Relaxed structures from a DFT study of Mg on Al's site at the Al core of the 30° Shockley partial in AlAs (F-43m)

They can include metastable forms and reference structures, such as a clean host or a free molecule. Learned potentials proposed many of the starting structures, and made any amorphous part.

The defect in the dipole's cell (Al287As288Mg, charge +3), relaxed in r2SCAN:
576
Lattice="21.4726 -19.6914 0.9582 20.3661 19.6914 -0.876 0 0 16.0645" pbc="T T T"
As 12.511 9.407 -0.365
Al 14.847 10.218 -0.256
Al 28.766 10.239 -0.31
As 17.216 6.14 -0.196
As 24.183 6.134 -0.151
Al 19.537 6.952 -0.159
Al 26.484 6.966 -0.205
As 19.511 9.41 -0.188
As 26.461 9.414 -0.225
Al 21.829 10.225 -0.179
As 14.872 12.689 -0.246
As 21.832 12.683 -0.159
Al 17.207 13.502 -0.174
Al 24.146 13.5 -0.184
As 21.941 2.855 -0.061
Al 17.285 3.685 -0.121
Al 24.239 3.681 -0.076
As 17.268 15.969 -0.105
As 24.168 15.957 -0.118
Al 19.608 16.804 -0.072
As 12.996 -0.461 0.13
As 19.769 -0.415 0.073
As 26.698 -0.431 0.132
Al 15.242 0.415 0.051
Al 22.075 0.402 0.073
Al 28.956 0.447 0.095
As 17.594 -3.684 0.207
As 24.577 -3.701 0.229
Al 19.903 -2.869 0.182
Al 13.017 -2.922 0.28
Al 26.893 -2.89 0.273
As 29.332 -6.976 0.405
As 31.673 -3.636 0.412
Al 10.743 -6.303 0.458
Al 31.659 -6.135 0.498
As 10.779 -3.895 0.465
As 8.402 -7.014 0.589
Al 6.102 -2.902 0.7
Al 34.036 -2.903 0.75
As 6.147 -0.431 0.837
Al 3.91 0.442 0.935
As 34.285 -0.414 0.989
As 41.255 -0.421 1.027
Al 38.964 0.424 1.064
As 4.237 2.883 1.189
Al 6.6 3.679 1.265
Al 34.601 3.789 1.401
As 6.653 6.139 1.373
Al 32.233 0.673 1.546
As 34.594 6.22 1.479
As 32.273 3.05 1.65
Al 9 6.918 1.561
Al 11.344 10.238 1.622
As 9.595 -0.615 1.749
As 11.441 2.815 1.667
As 13.706 6.133 1.718
Al 29.939 7.036 1.686
As 29.937 9.469 1.69
Al 13.764 3.674 1.794
As 27.653 6.165 1.804
Al 16.036 6.948 1.798
As 16.02 9.411 1.764
As 22.989 9.407 1.828
Al 18.348 10.224 1.816
Al 25.3 10.226 1.791
As 18.363 12.687 1.835
As 25.296 12.678 1.809
As 18.459 2.861 1.912
As 25.407 2.86 1.944
Al 20.771 3.679 1.934
Al 27.683 3.718 1.865
As 20.705 6.134 1.859
Al 23.017 6.953 1.854
Al 20.688 13.506 1.857
As 20.739 15.968 1.927
Al 23.061 16.803 1.915
Al 21.088 -15.98 2.138
As 16.313 -0.414 2.115
As 23.248 -0.426 2.102
Al 11.786 0.401 2.056
Al 18.615 0.41 2.079
Al 25.535 0.409 2.108
As 18.762 -16.811 2.161
As 21.147 -13.523 2.229
Al 23.474 -12.707 2.246
As 21.079 -3.692 2.2
Al 16.441 -2.869 2.217
Al 23.392 -2.881 2.217
As 30.195 -0.414 2.154
Al 16.546 -12.669 2.279
As 16.534 -10.223 2.318
As 23.493 -10.246 2.282
Al 18.852 -9.412 2.278
Al 25.821 -9.439 2.333
As 18.823 -6.959 2.269
As 25.813 -6.973 2.314
Al 14.183 -6.157 2.346
Al 21.139 -6.148 2.26
As 14.142 -3.702 2.308
As 28.108 -3.692 2.314
Al 28.141 -6.167 2.389
Al 9.563 -3.015 2.39
Al 30.439 -2.889 2.374
As 30.493 -10.293 2.481
Al 11.893 -9.434 2.457
As 11.881 -6.993 2.491
As 32.834 -6.967 2.533
Al 7.238 -6.205 2.608
Al 35.176 -6.18 2.706
As 7.252 -3.756 2.658
Al 7.498 0.412 2.726
As 35.225 -3.698 2.766
Al 37.586 -2.895 2.86
As 2.837 -0.425 2.95
As 37.757 -0.424 3.04
Al 0.552 0.422 2.989
Al 35.5 0.479 3.045
As 7.82 2.82 3.259
As 35.679 2.911 3.39
Al 33.444 7.012 3.515
Al 10.19 3.583 3.609
As 10.181 6.066 3.598
Al 31.082 3.811 3.684
As 31.12 6.234 3.67
Al 12.511 6.926 3.704
As 12.512 9.405 3.652
Al 28.771 10.259 3.708
As 14.945 2.854 3.842
As 17.21 6.132 3.821
Al 26.485 6.974 3.813
As 19.512 9.409 3.829
As 26.466 9.424 3.792
Al 14.845 10.221 3.758
Al 21.831 10.228 3.837
As 14.867 12.694 3.765
Al 17.203 13.502 3.84
Al 24.161 13.511 3.831
As 28.846 2.897 3.887
Al 17.274 3.674 3.899
Al 24.243 3.688 3.941
As 24.185 6.141 3.866
Al 19.533 6.949 3.858
As 21.843 12.689 3.857
As 17.257 15.969 3.907
As 24.215 15.974 3.896
Al 19.595 16.8 3.942
As 21.947 2.858 3.956
As 22.225 -16.811 4.139
As 19.8 -0.419 4.087
As 26.734 -0.429 4.133
Al 15.086 0.408 4.087
Al 22.093 0.406 4.094
Al 28.994 0.466 4.123
Al 17.64 -15.963 4.185
Al 24.56 -15.984 4.161
Al 19.999 -12.692 4.245
As 17.61 -3.694 4.222
As 24.582 -3.697 4.244
Al 19.915 -2.873 4.2
As 12.749 -0.429 4.192
As 17.676 -13.509 4.275
As 24.627 -13.526 4.257
Al 26.962 -12.719 4.329
As 20.005 -10.235 4.283
Al 15.379 -9.418 4.34
Al 22.328 -9.424 4.287
As 15.355 -6.97 4.337
As 22.309 -6.964 4.275
Al 24.633 -6.16 4.308
Al 17.664 -6.148 4.279
Al 12.958 -2.881 4.3
Al 26.901 -2.89 4.293
As 26.992 -10.252 4.354
As 13.07 -10.247 4.428
As 29.335 -6.968 4.421
As 31.684 -3.632 4.437
Al 29.326 -9.451 4.465
Al 10.687 -6.14 4.483
Al 31.664 -6.136 4.516
As 10.644 -3.653 4.495
As 8.392 -6.986 4.607
Al 6.173 -2.9 4.711
Al 34.049 -2.905 4.773
As 6.433 -0.435 4.804
Al 4.094 0.412 4.921
As 34.298 -0.417 5.025
As 41.203 -0.425 5.042
Al 38.923 0.428 5.075
As 4.267 2.867 5.196
Al 6.617 3.67 5.264
Al 34.604 3.799 5.438
As 6.663 6.134 5.377
As 34.596 6.227 5.51
Al 32.257 0.671 5.614
Al 9.004 6.92 5.57
Al 11.345 10.24 5.638
As 11.398 2.785 5.708
As 32.279 3.049 5.683
As 13.695 6.115 5.739
Al 29.945 7.018 5.694
As 29.94 9.455 5.695
Al 13.741 3.649 5.82
As 27.655 6.163 5.818
Al 16.028 6.939 5.813
As 16.016 9.404 5.776
As 22.986 9.407 5.844
Al 18.345 10.221 5.831
Al 25.296 10.223 5.808
As 18.363 12.686 5.847
As 25.29 12.674 5.831
As 18.462 2.861 5.925
Al 20.773 3.68 5.948
Al 27.682 3.718 5.895
As 20.704 6.135 5.875
Al 23.015 6.953 5.87
Al 20.688 13.507 5.869
As 20.742 15.969 5.933
Al 23.065 16.808 5.916
As 25.408 2.858 5.96
As 16.327 -0.421 6.068
As 23.266 -0.423 6.12
Al 18.622 0.409 6.064
Al 25.561 0.409 6.122
As 18.754 -16.809 6.178
Al 21.082 -15.976 6.154
As 21.142 -13.52 6.245
As 21.084 -3.69 6.221
Al 16.439 -2.875 6.216
Al 23.398 -2.879 6.236
As 30.206 -0.412 6.178
Al 16.549 -12.667 6.302
Al 23.469 -12.699 6.263
As 16.535 -10.22 6.342
As 23.491 -10.24 6.298
Al 18.853 -9.411 6.298
As 18.825 -6.957 6.291
As 25.815 -6.969 6.331
Al 14.186 -6.165 6.345
Al 21.142 -6.147 6.279
As 14.142 -3.712 6.285
As 28.112 -3.691 6.333
Al 11.661 0.388 6.275
Al 11.894 -9.444 6.436
Al 25.821 -9.436 6.352
As 11.882 -7.004 6.435
Al 28.144 -6.166 6.409
Al 30.443 -2.892 6.399
As 30.495 -10.29 6.494
As 32.835 -6.964 6.552
Al 7.231 -6.212 6.637
Al 9.536 -3.01 6.628
Al 35.178 -6.18 6.725
As 7.23 -3.769 6.713
As 35.229 -3.699 6.787
Al 37.59 -2.896 6.881
As 2.863 -0.416 6.893
Al 7.368 0.437 6.948
Al 0.57 0.424 6.955
As 37.763 -0.426 7.068
Al 35.508 0.476 7.087
As 9.541 -0.606 7.252
As 7.781 2.855 7.296
As 35.683 2.908 7.416
Al 33.438 7.037 7.542
Al 10.167 3.601 7.638
As 10.173 6.08 7.615
Al 31.087 3.816 7.724
As 31.12 6.241 7.689
Al 12.507 6.93 7.72
As 12.512 9.408 7.668
Al 28.764 10.24 7.717
As 17.215 6.141 7.837
Al 26.482 6.965 7.832
As 19.51 9.411 7.845
As 26.46 9.413 7.807
Al 14.847 10.218 7.772
As 14.873 12.689 7.778
Al 24.145 13.501 7.848
As 14.967 2.857 7.856
As 28.851 2.898 7.91
Al 17.284 3.686 7.911
As 24.181 6.135 7.881
Al 19.536 6.953 7.874
Al 21.828 10.226 7.854
As 21.831 12.684 7.874
Al 17.208 13.503 7.855
As 17.271 15.97 7.922
As 24.167 15.958 7.914
As 21.941 2.855 7.971
Al 24.24 3.683 7.959
Al 19.611 16.804 7.955
As 22.231 -16.811 8.146
As 19.77 -0.415 8.103
Al 15.24 0.415 8.084
Al 22.075 0.402 8.104
Al 17.642 -15.962 8.207
Al 24.567 -15.986 8.165
As 17.594 -3.686 8.238
Al 19.903 -2.869 8.214
As 12.995 -0.461 8.162
As 26.747 -0.428 8.151
Al 29.008 0.467 8.161
As 17.678 -13.51 8.295
As 24.63 -13.527 8.263
Al 20 -12.692 8.263
Al 26.968 -12.728 8.339
As 20.008 -10.236 8.3
Al 22.33 -9.423 8.305
As 22.313 -6.964 8.292
Al 24.636 -6.158 8.326
Al 17.655 -6.141 8.296
As 24.588 -3.695 8.261
Al 13.016 -2.922 8.312
Al 26.908 -2.888 8.316
As 26.994 -10.259 8.368
As 13.051 -10.212 8.447
Al 15.371 -9.408 8.358
As 15.341 -6.957 8.356
As 29.335 -6.97 8.44
Al 29.327 -9.454 8.481
Al 10.742 -6.304 8.489
Al 31.664 -6.136 8.535
As 10.778 -3.895 8.496
As 31.685 -3.632 8.459
As 8.401 -7.014 8.618
Al 6.101 -2.9 8.732
Al 34.051 -2.903 8.794
As 6.147 -0.429 8.868
As 41.267 -0.421 9.044
Al 3.909 0.443 8.965
As 34.3 -0.418 9.051
Al 38.98 0.428 9.079
As 4.237 2.884 9.22
Al 6.599 3.679 9.297
As 6.653 6.139 9.405
Al 34.605 3.795 9.465
As 34.596 6.225 9.522
Al 9 6.918 9.593
Al 32.271 0.675 9.678
As 11.441 2.815 9.7
As 32.279 3.055 9.72
Al 29.939 7.035 9.709
As 29.937 9.469 9.711
Al 11.343 10.239 9.655
As 9.594 -0.615 9.782
Al 13.764 3.674 9.826
As 13.706 6.133 9.751
As 27.655 6.161 9.834
Al 16.036 6.95 9.83
As 16.019 9.412 9.795
Al 18.346 10.226 9.849
Al 25.299 10.226 9.823
As 25.295 12.678 9.841
As 18.459 2.861 9.943
Al 27.687 3.713 9.925
As 20.704 6.135 9.891
Al 23.016 6.953 9.888
As 22.988 9.408 9.86
As 18.361 12.689 9.867
Al 20.686 13.508 9.889
Al 23.059 16.803 9.948
As 25.409 2.858 9.974
Al 20.771 3.679 9.966
As 20.736 15.969 9.959
As 16.313 -0.414 10.146
As 23.258 -0.425 10.122
Al 11.785 0.401 10.089
Al 18.615 0.41 10.11
Al 25.549 0.408 10.13
As 18.765 -16.808 10.194
Al 21.09 -15.978 10.169
As 21.081 -3.691 10.23
Al 16.441 -2.869 10.249
Al 23.394 -2.88 10.248
As 30.21 -0.408 10.218
As 21.148 -13.521 10.26
Al 16.548 -12.666 10.319
Al 23.475 -12.706 10.278
As 23.494 -10.245 10.314
Al 18.853 -9.411 10.311
As 18.824 -6.958 10.3
As 25.816 -6.971 10.347
Al 21.141 -6.147 10.291
As 14.142 -3.702 10.339
As 16.535 -10.22 10.352
Al 25.822 -9.437 10.366
Al 14.183 -6.157 10.378
Al 28.144 -6.164 10.427
As 28.118 -3.688 10.354
Al 9.562 -3.015 10.422
Al 30.452 -2.887 10.43
As 30.493 -10.293 10.513
Al 11.893 -9.434 10.489
As 11.88 -6.993 10.522
As 32.835 -6.966 10.571
Al 7.237 -6.205 10.639
Al 35.181 -6.188 10.735
As 7.251 -3.756 10.69
As 35.239 -3.718 10.794
Al 7.496 0.412 10.759
Al 37.592 -2.892 10.891
As 2.837 -0.424 10.98
Al 0.552 0.423 11.018
As 37.813 -0.426 11.05
Al 35.558 0.46 11.104
As 7.819 2.819 11.292
As 35.685 2.906 11.441
Al 10.189 3.582 11.641
As 10.181 6.066 11.63
Al 33.439 7.021 11.558
As 31.11 6.262 11.692
Al 12.51 6.926 11.736
As 12.511 9.404 11.684
Al 28.772 10.258 11.735
Al 31.09 3.841 11.77
Al 26.488 6.973 11.846
As 26.468 9.423 11.822
Al 14.845 10.22 11.791
As 14.867 12.691 11.8
As 14.945 2.855 11.874
As 28.857 2.883 11.928
Al 17.274 3.675 11.931
As 17.21 6.133 11.854
As 24.188 6.139 11.897
Al 19.533 6.95 11.89
As 19.511 9.41 11.861
Al 21.831 10.229 11.87
As 21.842 12.69 11.889
Al 17.201 13.503 11.874
Al 24.16 13.512 11.864
As 17.255 15.969 11.942
As 24.213 15.975 11.929
As 21.947 2.858 11.986
Al 24.245 3.685 11.974
Al 19.593 16.8 11.976
As 19.803 -0.418 12.115
Al 15.087 0.408 12.119
Al 22.098 0.405 12.118
As 22.224 -16.811 12.17
Al 17.635 -15.963 12.222
Al 24.559 -15.985 12.193
Al 19.916 -2.872 12.23
As 12.75 -0.428 12.224
As 26.716 -0.431 12.156
Al 28.984 0.44 12.214
As 17.681 -13.508 12.31
As 24.627 -13.527 12.289
Al 20.001 -12.691 12.277
As 20.006 -10.235 12.315
Al 22.328 -9.425 12.319
As 22.307 -6.966 12.307
Al 24.629 -6.162 12.34
Al 17.666 -6.145 12.311
As 17.611 -3.692 12.253
As 24.577 -3.701 12.274
Al 12.958 -2.88 12.332
Al 26.894 -2.891 12.33
Al 26.962 -12.719 12.361
As 26.992 -10.254 12.386
Al 15.381 -9.413 12.373
As 15.356 -6.966 12.369
As 13.071 -10.239 12.461
Al 29.327 -9.45 12.497
As 29.338 -6.97 12.456
Al 10.687 -6.139 12.514
As 10.644 -3.653 12.527
As 31.7 -3.62 12.487
As 8.393 -6.987 12.636
Al 31.664 -6.121 12.551
Al 6.172 -2.901 12.744
Al 34.09 -2.889 12.803
As 6.429 -0.435 12.838
As 34.416 -0.462 13.022
Al 4.089 0.411 12.956
As 41.215 -0.426 13.076
Al 38.935 0.422 13.11
As 4.265 2.866 13.228
Al 6.615 3.669 13.296
As 6.661 6.133 13.409
Al 34.576 3.823 13.479
As 34.613 6.251 13.543
Mg 32.267 0.63 13.641
Al 9.003 6.919 13.602
As 11.398 2.785 13.74
As 32.282 3.116 13.719
Al 29.944 7.03 13.726
As 29.938 9.466 13.728
Al 11.343 10.24 13.669
As 13.695 6.114 13.771
As 27.657 6.162 13.849
Al 16.028 6.94 13.846
As 16.016 9.405 13.811
Al 25.298 10.223 13.839
Al 13.741 3.649 13.852
Al 27.687 3.713 13.926
As 20.706 6.134 13.906
Al 23.017 6.952 13.901
As 22.988 9.406 13.876
Al 18.344 10.222 13.864
As 18.361 12.687 13.881
As 25.291 12.673 13.862
Al 20.687 13.507 13.902
As 18.463 2.861 13.956
As 25.408 2.857 13.991
Al 20.774 3.679 13.979
As 20.739 15.97 13.968
Al 23.063 16.808 13.95
As 16.33 -0.42 14.099
As 23.255 -0.425 14.149
Al 18.626 0.409 14.095
Al 25.548 0.405 14.15
As 18.757 -16.813 14.21
Al 21.08 -15.979 14.188
Al 16.441 -2.873 14.248
As 30.115 -0.453 14.244
As 21.142 -13.523 14.278
Al 16.557 -12.652 14.334
Al 23.467 -12.704 14.295
As 23.486 -10.247 14.33
Al 18.858 -9.405 14.33
As 18.826 -6.953 14.323
Al 21.142 -6.146 14.311
As 14.143 -3.709 14.317
As 21.081 -3.69 14.253
Al 23.394 -2.88 14.266
Al 11.661 0.388 14.307
As 16.542 -10.208 14.374
Al 25.814 -9.446 14.384
As 25.802 -6.985 14.363
Al 14.187 -6.162 14.377
Al 28.127 -6.184 14.439
As 28.086 -3.724 14.363
Al 30.397 -2.879 14.423
As 30.494 -10.293 14.526
Al 11.893 -9.439 14.469
As 11.883 -6.999 14.467
As 32.834 -6.967 14.584
Al 7.233 -6.215 14.669
As 7.231 -3.771 14.745
Al 9.537 -3.011 14.66
Al 35.177 -6.186 14.762
As 35.233 -3.715 14.828
Al 37.587 -2.895 14.917
As 2.859 -0.417 14.931
Al 0.563 0.421 14.997
Al 7.367 0.436 14.98
As 37.787 -0.43 15.113
Al 35.525 0.449 15.066
As 9.541 -0.607 15.283
As 7.781 2.854 15.328
As 35.685 2.891 15.431
As 10.173 6.079 15.648
Al 33.432 7.044 15.565
Al 10.167 3.601 15.671
Al 31.093 3.846 15.707
As 31.109 6.269 15.732
Al 12.507 6.929 15.752
As 14.968 2.856 15.888
As 28.859 2.895 15.937
As 22.23 -16.813 16.181
Al 17.634 -15.968 16.235
Al 24.566 -15.988 16.199
As 17.68 -13.514 16.325
As 24.629 -13.53 16.297
Al 20 -12.694 16.295
As 20.007 -10.238 16.332
Al 22.328 -9.426 16.337
As 22.309 -6.968 16.325
Al 17.656 -6.14 16.329
Al 26.966 -12.731 16.372
As 26.992 -10.262 16.4
Al 15.371 -9.404 16.39
As 15.341 -6.954 16.389
Al 24.63 -6.163 16.357
As 13.052 -10.205 16.48
Al 29.326 -9.457 16.513
